We ran r²SCAN on Ti3Co2Ni2Si5 in Pmm2 (+1% biaxial strain in the (001) plane) and found that its DOS near E_F (about ±0.4 eV) is 0.394 states/eV per atom.
When trigonal PbSi5C6 in P3m1 is calculated with HSE06@PBE, the computed smallest direct gap is 1.903 eV.
When wurtzite AlP in P63mc (at 2 GPa) is calculated with GW (G0W0@PBE), the computed energy band gap is 2.77 eV. Experimentally, AlP (zincblende, F-43m) at ambient pressure has a band gap of 2.43 eV (300 K, indirect).
We ran GGA-PBEsol on CsCl-type AuMg and found that its DOS near E_F (about ±0.2 eV) is 0.289 states/eV per atom and its average Fermi velocity is 13.34 10⁵ m/s.